crystal & space group & case & functional & displacement of the La atom from the lattice site (charge +1) [Å] \\
\hline
cristobalite-like germanium(IV) selenide & I-42d & La$_{\mathrm{Ge}}$ defect & hybrid DFT (HSE06) & 2.45 \\